DFT results

With r²SCAN molecular dynamics, we obtain for one impact of a neutral 25 eV Ar atom on H-passivated Si(111) (one H per top Si) after 7.8 per nm² of H-to-Br exchange (incident along the surface normal, aim point 0.1 Å from the topmost Si, trajectory 0.10 Å from Br (2.2 Å above the top) and 0.10 Å from a top Si, T = 0 K, depth measured down from the topmost host atom (negative above)) (remark: one trajectory, not a mean) a distance from the impinging particle to its closest neighbor after 1.2 fs of simulation time of 3.87 Å, a distance from the impinging particle to its closest neighbor after 7.1 fs of simulation time of 3.22 Å, a distance from the impinging particle to its closest neighbor after 13 fs of simulation time of 2.57 Å, a distance from the impinging particle to its closest neighbor after 19.2 fs of simulation time of 1.95 Å, a distance from the impinging particle to its closest neighbor after 26.8 fs of simulation time of 1.56 Å and a distance from the impinging particle to its closest neighbor after 33.9 fs of simulation time of 1.99 Å.
Calculations on an adlayer of N(CH3)2 on Al-terminated Ni2Al3(10-11) (1.21 nm² cell) with r²SCAN+rVV10//rev-vdW-DF2 (remark: not checked against measurements) yield an adlayer formation energy per adsorbate at 0.8 nm⁻², from CH4(g), NH3(g) and H2(g) of 0.50 eV, an adlayer formation energy per adsorbate at 1.7 nm⁻², from CH4(g), NH3(g) and H2(g) of 0.42 eV, an adlayer formation energy per adsorbate at 2.5 nm⁻², from CH4(g), NH3(g) and H2(g) of 0.64 eV, an adlayer formation energy per adsorbate at 3.3 nm⁻², from CH4(g), NH3(g) and H2(g) of 0.77 eV, an adlayer formation energy per adsorbate at 4.1 nm⁻², from CH4(g), NH3(g) and H2(g) of 0.91 eV and an adlayer formation energy per adsorbate at 5.0 nm⁻², from CH4(g), NH3(g) and H2(g) of 1.10 eV.
Calculations on substitutional F on the O site in amorphous Ga-Zn-O (Ga:Zn = 2:1) (3-fold O site, pre-defect distances 1.82/1.95 Å to Ga and 1.98 Å to Zn) with HISS (remark: a learned potential made the glass; not checked against measurements; one site in one model) yield a Fermi level, counted upwards from the conduction band minimum, at which the ion takes two electrons and parts into a neutral O vacancy and a distant ion (charge +1) of -0.08 eV.
With harmonic transition-state theory on rev-vdW-DF2, we obtain for the reaction RhCp(CO)2* → RhCp(CO)* + CO* on Rh(211) (remark: this method missed its lab check on barriers; an adsorbate's ring lies on the surface, and has nearly left its metal; the path may not begin at the reactant's pose; it probably has a faster way to split) a lg(k_rev/s⁻¹) at 300 °C, site-normalised, unit coverages of 9.1.
Calculations on Si on Hf's site next to interstitial H in HfO2 (space group Pca21) (charge 0, spin 1/2, about C1 symmetry, nucleus: O with 1 Si at 1.64 Å and 2 Hf at 2.12 to 2.23 Å, 1.64 Å from the atom with the most spin) with r²SCAN on HSE06 geometries (remark: this charge is never the stable one; the electron may be partly the host's own) yield a ¹⁷O NQCC of 3.16 MHz and a spin density integrated over the atom's Voronoi cell of 0.030 electrons.
Calculations on a defect pair of nitrogen incorporated on the oxygen sublattice and hydrogen at an interstitial site in low quartz (silicon dioxide) (total magnetic moment 1 μB for q = +1 and 0 μB for q = 0) with hybrid DFT (HSE06) (remark: such energies were too low in their lab check) yield a photon energy of vertical emission on electron capture at charge +1, if radiative of 5.20 eV and a vertical optical transition energy for hole ionization at q = +1 of 2.62 eV.
Calculations on a defect pair of lanthanum incorporated on the aluminum sublattice and zirconium incorporated on the aluminum sublattice in sapphire (aluminium oxide) (most stable configuration of each charge state) with hybrid DFT (HSE06) (remark: not checked against measurements) yield a change in defect formation energy at -1.5% volumetric strain under hydrostatic deformation, charge state +1, Fermi level at the VBM of 700 meV, a change in defect formation energy at +1.5% volumetric strain under hydrostatic deformation, charge state +1, Fermi level at the VBM of -679 meV, an E_form(ε_biax = -2%) − E_form(ε_biax = 0), (001) plane, q = +1, EF = EV of 1939 meV, an E_form(ε_biax = +2%) − E_form(ε_biax = 0), (001) plane, q = +1, EF = EV of -1582 meV, a change in defect formation energy at -1% strain under uniaxial stress along [100] for charge state +1, most favorable orientation, Fermi level at the VBM of 331 meV and a change in defect formation energy at +1% strain under uniaxial stress along [100] for charge state +1, most favorable orientation, Fermi level at the VBM of -286 meV.
With LAK on r²SCAN geometries, we obtain for an O atom (bonded to 2 In and 2 Zn; 3.24 Å from the defect) at an O vacancy holding one H (charge +1; as H on metal; the missing O was bonded to 1 In, 1 Ga and 1 Zn; nearest metals Ga at 1.7 Å, Zn at 1.8 Å, In at 2.3 Å, Zn at 3.4 Å and In at 3.5 Å) in amorphous InGaZnO_x (In/Ga/Zn molar ratio 5/1/3) (remark: such values missed their lab check; a learned potential made the glass) a ¹⁷O NMR quadrupolar coupling parameter C_Q of 3.62 MHz.
With HSE06 on r²SCAN geometries, we obtain for an O atom (bonded to 1 In and 2 Ga; 2.63 Å from the defect) at interstitial H (charge -1; as H on metal; nearest metals Ga at 1.6 Å, In at 2.3 Å, Ga at 3.0 Å, In at 3.1 Å and Ga at 3.2 Å) in amorphous In-Ga oxide (In:Ga = 1:5) (remark: such values missed their lab check; a learned potential made the glass; usually not the lowest form at this charge) a ¹⁷O NMR quadrupolar coupling parameter C_Q of 4.55 MHz.
Calculations on the V_C–N complex in Ti2AlC (space group P6_3/mmc, hexagonal) (N coordination: 6 Ti, incl. E_f(V_C) vs. elemental C, N source: NH3, H2 released) with r²SCAN+rVV10 on rescaled r²SCAN geometries (remark: not checked against measurements) yield a solution energy without ZPE correction of -1.25 eV and a solution energy E_sol with r²SCAN ZPE of -1.66 eV.
Calculations on an O atom (bonded to 2 In and 1 Ga; 3.37 Å from the defect) at interstitial H (charge +1; as a hydroxyl; nearest metals Ga at 2.4 Å, Ga at 2.4 Å, In at 2.8 Å, In at 2.9 Å and Ga at 3.0 Å) in amorphous indium gallium oxide with an atomic In:Ga ratio of 1:1 with DFT (r2SCAN) (remark: not checked against measurements; a learned potential made the glass; includes a lasting rearrangement of the glass; without the cell's charged background, about 0.2 eV higher per unit of positive charge; with the core hole its sign may differ) yield an initial-state ΔBE(O 1s) vs. the O mean in the defect-free film of -0.18 eV and an initial-state O 1s core-level binding energy shift relative to the same atom in the defect-free structure of 0.18 eV.
With harmonic transition-state theory on r²SCAN+rVV10//rev-vdW-DF2, we obtain for the reaction chd* → cyclo[CH2CHCHCHCHCH]* + H* on Ir(111) precovered with 6.8 Cl per nm² (1.03 nm² cell, chd: 1,3-cyclohexadiene) (remark: the same calculation in rev-vdW-DF2 missed its lab check on clean surfaces' barriers; the barrier may be too high, as the path starts above the reactants' lowest state; the layer rearranges into a higher form than its reference, and a lower one may exist; may be too fast, as any rise to the separated fragments isn't counted) a lg(k_fwd/s⁻¹) at 200 °C of 8.1, a lg(k_fwd/s⁻¹) at 300 °C of 9.0 and a lg(k_fwd/s⁻¹) at 400 °C of 9.6.